Computed values

DFT-LDA run on Sn2NiCu4Ag (Pmm2) finished: mean density of states in a window of roughly ±0.2 eV centred on EF = 0.362 states/eV per atom
DFT (PBEsol) run on Ni2CoFeMn2 (P3m1), shear strain of +1.5% between the [11-20] and [1-100] directions finished: mean density of states in a window of roughly ±0.2 eV centred on EF = 1.453 states/eV per atom, spin polarization near the Fermi level = -23.43 %, maximum spin magnetic moment on a single atom = 3.095 μB, total energy per atom referenced to zero strain = 0.656 meV per atom, shear stress = 1.239 GPa
HISS run on Ga2Hf3 (P4/mbm), (001) in-plane biaxial strain of +3%, no out-of-plane cell relaxation finished: mean density of states in a window of roughly ±0.2 eV centred on EF = 0.747 states/eV per atom, total energy per atom referenced to zero strain = 30.12 meV per atom, half-trace of the in-plane stress tensor (compression negative) = 7.627 GPa
SOGGA run on ZrNi4Sb (F-43m) finished: mean density of states in a window of roughly ±0.2 eV centred on EF = 0.634 states/eV per atom, spin polarization near the Fermi level = -32.68 %, maximum spin magnetic moment on a single atom = 0.246 μB
PBEsol+SOC run on NiAgPd2Sn2 (P3m1) finished: mean density of states in a window of roughly ±0.2 eV centred on EF = 0.333 states/eV per atom
MVS run on ScCo (Cmcm), on the lattice of YCo finished: mean density of states in a window of roughly ±0.2 eV centred on EF = 0.923 states/eV per atom, spin polarization near the Fermi level = -40.24 %, maximum spin magnetic moment on a single atom = 1.648 μB
WC run on RhScGe (P-62m), uniaxial [11-20] strain of +1.6% finished: mean density of states in a window of roughly ±0.2 eV centred on EF = 0.436 states/eV per atom
r2SCAN meta-GGA run on Al4In2CdLa (P4/mmm), uniaxial [110] strain of +1.5% finished: mean density of states in a window of roughly ±0.2 eV centred on EF = 0.330 states/eV per atom, total energy per atom referenced to zero strain = 0.661 meV per atom, uniaxial stress σ (positive in tension) = 0.582 GPa